Crystal  Space group  Method  Remark  Electron band mass [mₑ]
Li2ThGeSe3S  Pm  PBEsol  -  0.71
CaInAlCl<sub>6</sub>  P312  r2SCAN+rVV10  -  0.81
ScY<sub>2</sub>AlO<sub>6</sub>  C2/m  PBEsol  -  0.92
Sr<sub>4</sub>CaCdO<sub>6</sub>  C2/m  PBEsol  -  0.38
Na2CaCl4  C2/m  PBEsol  -  0.43
LiNbRhGa  F-43m  HSE06  -  0.30
Cd<sub>2</sub>Mn<sub>2</sub>SeTe<sub>3</sub>  P3m1  PBEsol  not the ground state; doubtful: the gap is so narrow that the bands may be inverted  0.05
WGaBiO₆  P312  optB86b-vdW  -  0.69